Si-terminated IrSi(011) slab (axes b < a < c) carrying adsorbed Ir(PF<sub>3</sub>) by optB88-vdW//rev-vdW-DF2 (remark: the same calculation in rev-vdW-DF2 missed its lab check) => formation energy (against Ir(s), HF(g), PH3(g) and H2(g)) -2.58 eV
interstitial O in amorphous In-Ga-O with an In/Ga atomic ratio of 2/1, at a site where it rests at charge 0 as a peroxide ion, with O bonded to Ga at 2.02 Å, Ga at 2.02 Å, In at 2.30 Å, and O bonded to In at 2.20 Å, In at 2.21 Å, Fermi level at the conduction band minimum, against ½O2 by HISS (remark: a learned potential made the glass; not checked against measurements, and a related check on crystals missed; one site in one model) => formation energy (charge 0) 0.81 eV, formation energy (charge -2) -1.50 eV